Computed values

We ran DFT (PBE) on monoclinic ordered Mg$_{0.875}$Cd$_{0.125}$O [P2/m] (constrained to the Mg$_{7}$ZnO$_{8}$ lattice) and found that its avg. NN distance r$_{NN}$ is 2.096 Å and its mean bond length between the Cd site and its 6 nearest neighbours is 2.262 Å. When monoclinic NbScLi$_{4}$N$_{4}$ [P2/m] (-3% strain along [100], no Poisson relaxation) is calculated with DFT (PBEsol), the avg. NN distance r$_{NN}$ is 2.019 Å, the shortest bond length from N to its first coordination sphere is 1.960 Å and the maximum first-shell bond length around nitrogen is 2.210 Å. We ran DFT (PBEsol) on tetragonal ordered Ta$_{0.6}$Nb$_{0.4}$Ru [P4/mmm] (-3% equibiaxial strain in (110), other strain components zero) and found that its avg. NN distance r$_{NN}$ is 2.628 Å, its shortest bond length from Ru to its first coordination sphere is 2.604 Å and its maximum first-shell bond length around ruthenium is 3.185 Å. We ran DFT (PBEsol) on cubic manganese chromite [F$\bar{4}$3m] (+2% equibiaxial strain in (001), other strain components zero) and found that its avg. NN distance r$_{NN}$ is 2.005 Å, its shortest bond length from O to its first coordination sphere is 1.997 Å and its maximum first-shell bond length around oxygen is 2.038 Å. When trigonal Sn$_{3}$Cu$_{5}$Pd$_{4}$ [P3m1] (constrained to the Ni$_{4}$Cu$_{5}$Sn$_{3}$ lattice) is calculated with DFT (PBEsol), the avg. NN distance r$_{NN}$ is 2.546 Å and the mean first-shell distance at the Pd site is 2.639 Å. When orthorhombic NiFe$_{5}$ [Cmmm] (+1.5% equibiaxial strain in (001), other strain components zero) is calculated with DFT (PBE), the avg. NN distance r$_{NN}$ is 2.495 Å, the shortest bond length from Ni to its first coordination sphere is 2.500 Å and the maximum first-shell bond length around nickel is 2.519 Å. We ran DFT (PBE) on monoclinic zirconia (-1.5% equibiaxial strain in (010), other strain components zero) and found that its avg. NN distance r$_{NN}$ is 2.087 Å, its shortest bond length from O to its first coordination sphere is 2.057 Å and its maximum first-shell bond length around oxygen is 2.250 Å. When monoclinic Co$_{2}$NiTiSi$_{2}$ [P2$_{1}$/c] ([100]–[010] shear strain: +2.4%) is calculated with DFT (PBEsol), the avg. NN distance r$_{NN}$ is 2.294 Å, the shortest bond length from Ti to its first coordination sphere is 2.557 Å and the maximum first-shell bond length around titanium is 2.798 Å. When tetragonal ordered BaHf$_{0.5}$Zr$_{0.5}$O$_{3}$ [P4/mmm] (constrained to the Sr$_{2}$HfZrO$_{6}$ lattice) is calculated with DFT (PBEsol), the avg. NN distance r$_{NN}$ is 2.227 Å and the mean bond length between the Ba site and its 12 nearest neighbours is 2.912 Å. We ran PBE+D3(BJ) on 3R-tungsten disulfide (+2% strain along [0001], no Poisson relaxation) and found that its avg. NN distance r$_{NN}$ is 2.409 Å, its shortest bond length from S to its first coordination sphere is 2.409 Å and its maximum first-shell bond length around sulfur is 2.409 Å. We ran DFT (PBEsol) on Sc2AlN3 [C2/c] (+1.5% biaxial strain in the (100) plane, other dimensions held) and found that its avg. NN distance r$_{NN}$ is 2.148 Å, its shortest bond length from Al to its first coordination sphere is 2.111 Å and its maximum first-shell bond length around aluminum is 2.240 Å. We ran PBE+D3(BJ) on monoclinic SnCdO$_{2}$ [Pm] (constrained to the MgSnO$_{2}$ lattice) and found that its avg. NN distance r$_{NN}$ is 2.100 Å and its mean bond length between the Cd site and its 4 nearest neighbours is 2.269 Å. When rhombohedral Ni$_{4}$Mn$_{2}$Fe [R$\bar{3}$m] (constrained to the FePt$_{2}$Ni$_{4}$ lattice) is calculated with DFT (PBE), the avg. NN distance r$_{NN}$ is 2.571 Å and the mean bond length between the Mn site and its 12 nearest neighbours is 2.638 Å. We ran r2SCAN meta-GGA on tetragonal ordered CdSe$_{0.8}$Te$_{0.2}$ [I$\bar{4}$m2] (constrained to the Hg$_{5}$Se$_{4}$Te lattice) and found that its avg. NN distance r$_{NN}$ is 2.702 Å and its mean bond length between the Cd site and its 4 nearest neighbours is 2.716 Å. We ran DFT (PBE) on a sheet of GeBi2Te4 (+1% uniaxial strain in its plane, at right angles to a shortest lattice vector, other dimensions held) and found that its avg. NN distance r$_{NN}$ is 3.044 Å, its geometric thickness (center to center of the outermost atoms) is 11.30 Å, its shortest bond length from Ge to its first coordination sphere is 2.863 Å and its maximum first-shell bond length around germanium is 2.877 Å. We ran DFT (PBE) on orthorhombic Ru$_{4}$Nb$_{3}$Ti [Cmmm] (+2% strain along [100], no Poisson relaxation) and found that its avg. NN distance r$_{NN}$ is 2.700 Å, its shortest bond length from Nb to its first coordination sphere is 2.762 Å and its maximum first-shell bond length around niobium is 3.423 Å. We ran DFT (PBEsol) on an isolated sheet of Ta$_{2}$BiScO$_{4}$S$_{4}$ and found that its avg. NN distance r$_{NN}$ is 2.177 Å, its geometric thickness (center to center of the outermost atoms) is 2.643 Å, its cell parameter a is 6.786 Å, its b-axis lattice constant is 12.96 Å and its mean bond length between the Sc site and its 3 nearest neighbours is 2.163 Å. When rhombohedral Cd$_{4}$SnS$_{4}$Se [R3m] (constrained to the SnGe$_{4}$S$_{4}$Se lattice) is calculated with rev-vdW-DF2, the avg. NN distance r$_{NN}$ is 2.764 Å. When trigonal Zn$_{5}$MgO$_{6}$ [P3m1] (+3% equibiaxial strain in (10$\bar{1}$0), other strain components zero) is calculated with DFT (PBEsol), the avg. NN distance r$_{NN}$ is 2.008 Å, the shortest bond length from Mg to its first coordination sphere is 1.996 Å and the maximum first-shell bond length around magnesium is 2.034 Å. When CaScGa8 [C2/m] (+0.75% shear strain between [001] and [010]) is calculated with DFT (PBEsol), the avg. NN distance r$_{NN}$ is 2.614 Å, the shortest bond length from Ca to its first coordination sphere is 3.122 Å and the maximum first-shell bond length around calcium is 3.960 Å. We ran r2SCAN meta-GGA on rhombohedral HfSi$_{5}$N$_{8}$ [R$\bar{3}$m] (constrained to the GeSi$_{5}$N$_{8}$ lattice) and found that its avg. NN distance r$_{NN}$ is 1.795 Å and its mean bond length between the Hf site and its 6 nearest neighbours is 2.034 Å. We ran DFT (PBE) on rhombohedral Pb$_{6}$CdSe$_{2}$Te$_{5}$ [R3m] (constrained to the CdHg$_{6}$Se$_{2}$Te$_{5}$ lattice) and found that its avg. NN distance r$_{NN}$ is 2.933 Å and its mean bond length between the Pb site and its 4 nearest neighbours is 3.037 Å. When Pb2GeSiO8 [Pm] (on the lattice of Sn2GeSiO8) is calculated with DFT (PBEsol), the avg. NN distance r$_{NN}$ is 1.896 Å and the mean bond length between the Pb site and its 6 nearest neighbours is 2.095 Å. We ran r2SCAN meta-GGA on a sheet of MoSeTe (+1.2% biaxial strain in its plane) and found that its avg. NN distance r$_{NN}$ is 2.604 Å, its geometric thickness (center to center of the outermost atoms) is 3.594 Å, its shortest bond length from Se to its first coordination sphere is 2.539 Å and its maximum first-shell bond length around selenium is 2.558 Å. When cubic AlCoMnTa [F$\bar{4}$3m] (+1.5% strain along [110], no Poisson relaxation) is calculated with DFT (PBE), the avg. NN distance r$_{NN}$ is 2.575 Å, the shortest bond length from Co to its first coordination sphere is 2.574 Å and the maximum first-shell bond length around cobalt is 2.604 Å. We ran DFT (PBE) on trigonal Al$_{5}$YN$_{6}$ [P3m1] (+4.5% equibiaxial strain in (11$\bar{2}$0), other strain components zero) and found that its avg. NN distance r$_{NN}$ is 1.995 Å, its shortest bond length from Y to its first coordination sphere is 2.161 Å and its maximum first-shell bond length around yttrium is 2.471 Å. We ran r2SCAN meta-GGA on tetragonal ordered In$_{0.5}$Ga$_{0.5}$P [P$\bar{4}$m2] (constrained to the InGaAs$_{2}$ lattice) and found that its avg. NN distance r$_{NN}$ is 2.518 Å and its mean bond length between the P site and its 4 nearest neighbours is 2.552 Å. When trigonal CdMgNF [P3m1] (+3% equibiaxial strain in (0001), other strain components zero) is calculated with DFT (PBEsol), the avg. NN distance r$_{NN}$ is 2.065 Å, the shortest bond length from F to its first coordination sphere is 2.054 Å and the maximum first-shell bond length around fluorine is 2.054 Å. We ran DFT (PBEsol) on an isolated sheet of vanadium disulfide (constrained to the VSe$_{2}$ lattice) and found that its avg. NN distance r$_{NN}$ is 2.361 Å, its geometric thickness (center to center of the outermost atoms) is 2.848 Å and its mean bond length between the S site and its 3 nearest neighbours is 2.361 Å. We ran DFT-LDA on rutile germanium dioxide [P4$_{2}$/mnm] (+1.6% equibiaxial strain in (001), other strain components zero) and found that its avg. NN distance r$_{NN}$ is 1.875 Å, its shortest bond length from Ge to its first coordination sphere is 1.875 Å and its maximum first-shell bond length around germanium is 1.929 Å. We ran DFT (PBEsol) on tetragonal HfTi$_{2}$PbO$_{6}$ [P4/mmm] (constrained to the BaTi$_{2}$HfO$_{6}$ lattice) and found that its avg. NN distance r$_{NN}$ is 2.066 Å and its mean bond length between the Pb site and its 12 nearest neighbours is 2.973 Å. When monoclinic InAuS$_{3}$ [Cc] (constrained to the AuGaS$_{3}$ lattice) is calculated with DFT (PBEsol), the avg. NN distance r$_{NN}$ is 2.389 Å and the mean bond length between the In site and its 5 nearest neighbours is 2.584 Å.